OH-terminated amorphous HfO2 (6.7 OH nm⁻²), tetrakis(dimethylamido)hafnium adsorbed on a full inhibitor layer of butanoic acid (bound by nPrCOOH + OH* → C4H7O2* + H2O; 5.0 per nm²), less one molecule per cell,, 1.19 nm² cell, gas at 10 Pa by transition-state theory on r²SCAN+rVV10 (remark: not checked against measurements; one patch of a glass that a learned potential made; with estimated vibrations) -> log10(θ) at adsorption-desorption equilibrium for the intact molecule, 250 °C, reactions ignored -7.8